## breaking of the silicon–silicon bond in Si(OH)₃-Si(OH)₃ (a molecular model of silicon) by the HF₂⁻ ion in water, 3 further explicit waters, etchant at 1 mol/L, associative path
ωB97M-V/SMD//B3LYP-D4 results
remark: this method missed its lab check
Gibbs energy of the reactant complex relative to the separated reactants (25 °C): 10.0 kJ/mol
Gibbs energy of the first transition state relative to the separated reactants (Si-F forms, 25 °C): 27.8 kJ/mol
Gibbs energy of the first intermediate relative to the separated reactants (adduct, 25 °C): 12.8 kJ/mol
Gibbs energy of the second transition state relative to the separated reactants (Si-Si breaks, 25 °C): 65.9 kJ/mol
Gibbs energy of the second intermediate relative to the separated reactants (with the bond broken and a new group on the center, 25 °C): 30.6 kJ/mol
Gibbs energy of the third transition state relative to the separated reactants (H transfer, 25 °C): 36.3 kJ/mol

## reaction HI* → H* + I* on Ru(0001) precovered with 1.3 dmbd per nm², 1.59 nm² cell, dmbd: 2,3-dimethylbutadiene
RPBE//rev-vdW-DF2 results
remark: the clean surface's value is doubtful; the clean surface's cell may differ in width
energy of the transition state less that on the clean surface, both relative to the gas: 0.41 eV

## NH₂ on Ru/Si-terminated CsCl-type RuSi(110) precovered with 6.2 N atoms per square nanometre, 0.97 nm² cell
rev-vdW-DF2 results
remark: the surface itself rearranges; an adsorbed state may be short-lived
shortest bond from adsorbate N to surface Si: 1.77 Å
shortest bond from adsorbate N to surface Ru: 2.33 Å
N-H bond length within the adsorbate: 1.02 Å

## a-Al₂O₃ with 7.2 F atoms/nm², etch step *AlF2 + *O + HF(g) + HF(g) → *AlF2-F + *O-H + HF(g) (HF splitting its H-F bond over AlF2 and O, with a second HF as the proton's relay), at a site with one Al that starts bonded to F at 1.65, F at 1.72, O at 1.79 and O at 1.82 Å, 1.11 nm² cell
r2SCAN+rVV10 results
remark: not checked against measurements; one patch of a glass that a learned potential made; one site of one small amorphous model; the surface is metastable, as it has a lower form
co-adsorption energy of both molecules before reaction (negative if bound): -1.98 eV
reaction energy (from the separated reactants to the separated products): -0.55 eV
reaction energy (from the separated reactants to the adsorbed products, before desorption): -1.38 eV

## surface reaction H₂O_ads → OH_ads + H_ads on Mo(321) with 2.7 × 10¹⁴ cm⁻² of preadsorbed CH₂CHCH₂, 1.11 nm² cell
RPBE//rev-vdW-DF2 results
remark: the layer rearranges into a higher form than its reference, and a lower one may exist
activation barrier from the adsorbed reactant: 0.31 eV

## β-Si3N4(0001) with 6.0 NH2 and 6.0 NH per nm², band of the antisymmetric N-C stretch of CH3 bonded to N (2 modes per cell) at the reacting site after the step N-H* + SiMe2(NMe2)2 → N-SiMe(NMe2)2* + CH4, 1.5 nm² cell
r2SCAN+rVV10 results
remark: not checked against measurements; the product may have lower forms
infrared intensity (per cell, field normal to the surface): 22 km/mol

## isolated slab with 6 metal-atom layers built from bulk P42/nmc HfO₂ in the (101) orientation, indexed on a 3.6 × 3.6 × 5.2 Å cell, with 2 H2O taken up on each face, doped with 2 N for O and 1 O vacancy per 45 Å² cell, dopants in the middle layers
one-shot HSE06 on r2SCAN+rVV10 orbitals and geometries results
remark: not checked against measurements; sensitive to the arrangement of H; the k-mesh can miss a band edge
ionisation energy (face with the higher vacuum level before doping): 7.41 eV
ionisation energy (face with the lower vacuum level before doping): 6.83 eV
electron affinity (face with the higher vacuum level before doping): 2.23 eV
electron affinity (face with the lower vacuum level before doping): 1.65 eV
calculated band gap (counting any surface states): 5.18 eV

## monoclinic ZrO₂ in P2₁/c, nitrogen–scandium defect pair (N_O–Sc_Zr), charge +1, spin 1/2, on the O site with 3 Zr at a mean 2.09 Å, about C1 symmetry, nucleus: Zr with 7 O at 2.04 to 2.29 Å, 3.11 Å from the atom with the most spin
DFT-HSE06 results
remark: the isotropic part lacks core polarization
axial ⁹¹Zr hyperfine coupling b (A∥ = a + 2b): -2.84 MHz

## B1 N1 in F-43m, B recoil, bonded to 4 N, 184-atom cell at 0 K, kicked along [1 1 0.17], 28° from pointing at a bonded neighbour, on a line that passes 0.3 Å from the B atom 2.5 Å ahead, one trajectory after a recoil of 51.4 eV
r2SCAN molecular dynamics results
distance of the struck atom from its site (at 22.5 fs): 3.10 Å
distance of the struck atom from its site (at 35.51 fs): 3.49 Å
distance of the struck atom from its site (at 50.6 fs): 3.13 Å
distance of the struck atom from its site (at 76.95 fs): 2.92 Å
distance of the struck atom from its site (at 115.14 fs): 3.16 Å
distance of the struck atom from its site (at 172.15 fs): 3.30 Å

## a-Ga-Zn-O (cation ratio Ga:Zn = 2:1), O atom (bonded to 2 Ga and 1 Zn at 1.83 to 1.94 Å), defect-free, quenched sample 6
r2SCAN with semicore states results
remark: such values missed their lab check; a learned potential made the glass
quadrupole coupling C_Q of ¹⁷O: 5.65 MHz

## OH-terminated amorphous InGaZnO₄ (6.9 OH nm⁻²), band of the symmetric C-H stretch of CH3 bonded to C (one mode per cell) at the reacting site before the step O-H* + O-ZnEt* → (O)2Zn* + C2H6 (earlier: ZnEt2 binds at O-H and loses Et as C2H6), 1.2 nm² cell
r2SCAN+rVV10 results
remark: one small patch, and a learned potential made the glass
mean length of the stretching bonds: 1.096 Å
Cartesian force constant between the bond's two atoms (along the bond): 29.0 eV/Å²

## Mo_i in amorphous GeS₂, charge +1, mean over cells
DFT-r2SCAN results
remark: a learned potential made the glass; charge or spin leaves the guest in some cells
Bader charge of Mo (at the transition state of migration): 1.27 e
net spin moment (at the transition state of migration): 3 μB
distance from Mo to its nearest atom (at the transition state of migration): 2.41 Å
strain energy of the glass (at the transition state of migration): 2.84 eV

## reaction Ir(MeCp)(cod)* + O* → Ir(cyclo[CCH2CH2CHCHCH2CH2CH])(MeCp)* + OH* on Ir(211) precovered with 7.7 O per nm², 1.82 nm² cell, cod: 1,5-cyclooctadiene
optB88-vdW//rev-vdW-DF2 results
remark: the same calculation in rev-vdW-DF2 missed its lab check on clean surfaces' barriers; it binds differently on the clean surface; the clean surface's cell may differ in width
energy of the transition state less that on the clean surface, both relative to the gas: 2.67 eV

## Au in Fm-3m, Ca solute atom at an Au lattice site, coherent TB on (111),, relative to its site in the bulk
r2SCAN (VASP) results
remark: not checked against measurements
site energy (0.0 Å from the fault's middle, in hexagonal stacking): -0.022 eV
site energy (2.4 Å from the fault's middle, in cubic stacking): -0.024 eV
site energy (4.8 Å from the fault's middle, in cubic stacking): -0.005 eV

## ordered Ga₀.₅Al₀.₅Sb in P-4m2, rhenium incorporated on the aluminum sublattice (Re_Al), an ordered alloy, in the growth that favours it most, with chemical potentials relative to the elements of -0.21 eV for Re and -0.48 eV for Al
r2SCAN+rVV10 with HSE06 band edges results
remark: not checked against measurements
formation energy with Fermi level at valence band top (charge +1): 3.15 eV
formation energy with Fermi level at valence band top (charge 0): 3.36 eV
formation energy with Fermi level at valence band top (charge -1): 4.52 eV
formation energy with Fermi level at valence band top (charge -2): 6.06 eV
formation energy with Fermi level in mid gap: 3.36 eV

## rutile GeO₂ in P4₂/mnm, iridium incorporated on the germanium sublattice (Ir_Ge), net spin 2 μB at charge +1 and 1 μB at charge 0
HSE06 + one-dimensional multiphonon theory results
remark: other routes probably dominate; depends on where the coupling is taken; such values missed their lab check badly, and real capture can be far faster
direct multiphonon capture cross-section at 300 K (hole capture at charge 0): 8.9e-21 cm²
direct multiphonon capture cross-section at 150 K (hole capture at charge 0): 1e-20 cm²
direct multiphonon capture cross-section at 450 K (hole capture at charge 0): 1e-20 cm²
direct multiphonon capture coefficient at 300 K (hole capture at charge 0): 9.2e-14 cm³/s
activation energy of the capture cross-section near 300 K (hole capture at charge 0): 0.00 eV

## gaseous Mo(iPr)Cl5, name: pentachloro(isopropyl)molybdenum
binary-encounter-Bethe (BEB) theory on G0W0 levels//ωB97X-D3(BJ) results
remark: not checked against measurements
electron-impact ionization rate coefficient (Maxwellian electrons, kT = 2 eV): 7.9e-16 m³/s
electron-impact ionization rate coefficient (Maxwellian electrons, kT = 3 eV): 6.8e-15 m³/s
electron-impact ionization rate coefficient (Maxwellian electrons, kT = 5 eV): 4.5e-14 m³/s
electron-impact ionization rate coefficient (Maxwellian electrons, kT = 10 eV): 2.3e-13 m³/s

## unmodified aluminum (111), ordered monolayer of the carboxylic acid C3H6O2 (R-COOH → RCOO* + ½ H2, R = ethyl), 3.63 molecules per nm², 1 per cell
rev-vdW-DF2 results
remark: not checked against measurements
work function of the uncoated surface: 4.25 eV

## wurtzite BeO in P6₃mc, sulfur–vacancy defect pair (S_O–V_O), in the lowest form on its migration path
DFT-PBEsol results
remark: a rival form or path lies close; not checked against measurements
relaxation volume (charge +2, Fermi level at the valence band top): 17.3 Å³
relaxation volume (charge +2, Fermi level at the conduction band bottom): 32.7 Å³

## Si(100)-(2×1), with one H on each dimer atom, N atom (bonded to 2 H, and to Si of the surface) of intact adsorbed NH2, coverage 0.85 per nm²
HSE06 ΔSCF on r2SCAN+rVV10 geometries results
remark: its lab check passed, but had no case like this; at best metastable, as a reacted form is lower; a bond of the surface opens
core-level N 1s binding energy (from the vacuum level of the adsorbate-free surface, calibrated to one measured line): 403.03 eV

## cyclo-C(CHCH₃)CHCHCHCH adsorbed on Rh(100)
detailed balance with unit sticking on r2SCAN+rVV10//rev-vdW-DF2 results
remark: the same calculation in rev-vdW-DF2 missed its lab check on binding energies
log10 of the desorption rate constant in s⁻¹ (200 °C): -29.5
log10 of the desorption rate constant in s⁻¹ (300 °C): -21.1
log10 of the desorption rate constant in s⁻¹ (400 °C): -15.2

## pristine (110) surface of rutile SnO₂, ordered monolayer of the alcohol C12H26O (R-OH → RO* + H*, R = dodecyl, H* on a surface anion), 2.33 molecules per nm², 1 per cell
BEEF-vdW on rev-vdW-DF2 geometries results
remark: this kind of calculation missed its lab check; sensitive to the slab's thickness; such changes were mostly too negative
change in work function on coating (the step in the vacuum level, with no band bending): -1.18 eV

## ordered AlSb₀.₅As₀.₅ in P-4m2, gadolinium incorporated on the aluminum sublattice (Gd_Al), an ordered alloy, in the growth that favours it most, with chemical potentials relative to the elements of -2.43 eV for Gd and 0 eV for Al
r2SCAN+rVV10 with HSE06 band edges results
remark: the defect may not keep this charge in a larger cell; the guest's 4f shell is frozen; not checked against measurements
formation energy with Fermi level at valence band top (charge +1): 2.44 eV
formation energy with Fermi level at valence band top (charge -1): 3.90 eV

## bare Co(0001), F atom (bonded to N; one of 3 alike) of intact adsorbed NF3, coverage 1.19 per nm²
RPBE ΔSCF on r2SCAN+rVV10 geometries results
remark: its lab check passed, but had no case like this; at best metastable, as a reacted form is lower
core-level F 1s binding energy (from the Fermi level, calibrated to one measured line): 685.75 eV

## a free-standing (100) film of 6 cation layers cut from polar orthorhombic (Pca21) HfO2, polar axis c, 1×2 cell, bare, doped with 2 In for Hf and 1 O vacancy per 51 Å² cell, dopants in the outermost cation layer
r2SCAN on r2SCAN+rVV10 geometries results
remark: the same calculation in r2SCAN+rVV10 missed its lab check; the doped film is only metastable; the doped film is only metastable with the dopants in the middle; includes a rearrangement of a face with the dopants in the middle
segregation energy from the film's middle (negative if favorable): -0.662 eV per In

## Y₃Al₅O₁₂ garnet, gadolinium incorporated on the yttrium sublattice (Gd_Y)
r2SCAN with HSE06 band edges results
only stable charge: 0.00 e

## Hf1 O4 Si1 in I4₁/amd, titanium–yttrium defect pair (Ti_Hf–Y_Hf), charge 0, spin 1/2, about C1 symmetry, nucleus: Si with 4 O at 1.61 to 1.67 Å, 3.22 Å from the atom with the most spin
PBEsol on HSE06 geometries results
net spin on the atom (in its Voronoi cell): -0.001 electrons

## amorphous Al2O3 on amorphous InGaZn4O7, O atom (bonded to 1 Ga at 1.89 Å and 3 Zn at 1.91 to 2.08 Å; 2.9 Å from the defect's centre; 3.8 Å into the amorphous InGaZn4O7 from the interface) at an O vacancy (charge 0; 1.0 Å into the amorphous InGaZn4O7 from the interface) in a stack
HSE06 ΔSCF results
remark: atoms' shifts narrowly missed their lab check; one small model of the interface; includes a wider rearrangement of the stack; atoms move off their sites
core-level O 1s binding-energy shift (relative to the mean line inside the amorphous InGaZn4O7 without the defect): 0.41 eV

## regular Zn–O bond near the interface between amorphous InGaZn₄O₇ and amorphous HfO₂ on top of it, 1.9 Å into the amorphous InGaZn4O7 from interface 2, total charge 0, reaction: Zn-O + H2O → Zn-OH + H-O
HISS results
remark: one path at one site in one model; the top is that of the reactants' approach, before the bond breaks; not checked against measurements
energy of the transition state relative to the neutral site alone and H2O in the gas: 0.45 eV

## rutile (TiO₂), magnesium–vacancy defect pair (Mg_Ti–V_O), charge -1, spin 1/2, about C1 symmetry, nucleus: Ti with 6 O at 1.97 to 2.05 Å, with the most spin
DFT-HSE06 results
remark: not checked against measurements
quadrupole coupling eQVzz/h of ⁴⁷Ti: 32.0 MHz
field-gradient asymmetry η: 0.03

## In_i in amorphous Ru₃₇Ta₃₇N₂₆, relaxed from the largest voids, mean over sites
PBEsol on r2SCAN geometries results
remark: not checked against measurements; a learned potential made the glass
solution energy (against bulk In): 1.50 eV

## Sr-doped polar orthorhombic Hf₀.₅Zr₀.₅O₂ (Pca2₁) with Sr on 6.25% of cation sites and charge-compensating vacancies on 3.12% of O sites, (001) film at +2% biaxial strain, one quasi-random Hf15Zr15Sr2O62 cell, single domain, axis 1 the long one and 3 along the polarization as counted from fluorite
DFT-r2SCAN results
remark: not checked against measurements
elastic constant C44: 76 GPa
elastic constant C55: 48 GPa
elastic constant C66: 76 GPa